Simulation summary

formula & symmetry & case & functional & remark & result \\
\hline
MgCdSnS3 & P3m1, no. 156 & ε_biax = +0.5% in the (11-20) plane & PBEsol & - & minimum optical phonon frequency ω_min at the Γ point (imaginary modes negative) 65.19 cm⁻¹ \\
Sc2CSb & P6_3/mmc, no. 194 & - & HSE06 & without LO-TO splitting & maximum zone-center phonon frequency (no LO-TO splitting) 533 cm⁻¹ \\